{"compound": "Pt6Mg2B", "space_group": "No. 225", "method": "r2SCAN+D3(BJ)-ATM", "density of states within about 0.4 eV of the Fermi level [states/eV per atom]": 0.460}
{"compound": "ScMgSe2", "space_group": "No. 160", "system": "S-for-Se substitution (SSe) (site 1 of 2), substituted fraction x = 1/14", "method": "HSE06", "density of states within about 0.4 eV of the Fermi level [states/eV per atom]": 0.410}
{"compound": "AlHfSr2O6", "space_group": "No. 225", "method": "vdW-DF", "density of states within about 0.4 eV of the Fermi level [states/eV per atom]": 0.499}
{"compound": "In3GaP2Sb2", "space_group": "R3m", "system": "neutral In-on-Ga antisite, 32-atom cell", "method": "r2SCAN+D3(BJ)", "density of states within about 0.4 eV of the Fermi level [states/eV per atom]": 0.032}
{"compound": "IrLa2Ca", "space_group": "No. 160", "system": "Sr-for-La substitution (SrLa) (site 1 of 2), substituted fraction x = 1/14", "method": "PBEsol", "density of states within about 0.4 eV of the Fermi level [states/eV per atom]": 1.000}
{"compound": "W3VN4", "space_group": "No. 25", "system": "neutral missing N atom (Va_N) (next to 2 V and 4 W), periodic cell with 32 atoms", "method": "HSE06", "density of states within about 0.4 eV of the Fermi level [states/eV per atom]": 0.341}
{"compound": "Pd3Ru3Ta2", "space_group": "No. 47", "system": "In-for-Pd substitution (InPd) (next to 2 Pd, 6 Ru and 4 Ta), substituted fraction x = 1/12", "method": "mBEEF", "density of states within about 0.4 eV of the Fermi level [states/eV per atom]": 0.605}
{"compound": "MoHfSb", "space_group": "No. 139", "method": "rSCAN", "density of states within about 0.4 eV of the Fermi level [states/eV per atom]": 0.295}
{"compound": "NaCl-type GaTe", "method": "rMS-RPBEl", "density of states within about 0.4 eV of the Fermi level [states/eV per atom]": 0.365}
{"compound": "Ir4MgSr2Sb3", "space_group": "No. 115", "system": "neutral missing Sr atom (VSr), periodic cell with 30 atoms", "method": "HSE06", "density of states within about 0.4 eV of the Fermi level [states/eV per atom]": 0.387}
{"compound": "Cu3AsS4", "space_group": "P-43m", "system": "neutral S vacancy, 32-atom cell", "method": "r2SCAN+SOC", "density of states within about 0.4 eV of the Fermi level [states/eV per atom]": 0.328}
{"compound": "ZrRh5Si", "space_group": "P4/mmm", "method": "HSE06", "density of states within about 0.4 eV of the Fermi level [states/eV per atom]": 0.536}
{"compound": "NbSe2", "space_group": "No. 187", "system": "La-for-Nb substitution (LaNb) (site 1 of 3), substituted fraction x = 1/12", "method": "HSE12s", "density of states within about 0.4 eV of the Fermi level [states/eV per atom]": 0.631}
{"compound": "TiZr4Hf3N8", "space_group": "No. 8", "system": "neutral native N interstitial (N_i), periodic cell with 48 atoms", "method": "r²SCAN", "density of states within about 0.4 eV of the Fermi level [states/eV per atom]": 0.308}
{"compound": "In2PSb", "space_group": "No. 2", "system": "Te-for-P substitution (TeP) (6-fold site), substituted fraction x = 1/9", "method": "HSE06", "density of states within about 0.4 eV of the Fermi level [states/eV per atom]": 0.251}
{"compound": "Mg3Hf2ZrNi3", "space_group": "Amm2", "method": "HSE06", "density of states within about 0.4 eV of the Fermi level [states/eV per atom]": 0.638, "energy of mixing from MgZrNi and MgHfNi in the P-62m structure [meV/atom]": -0.239}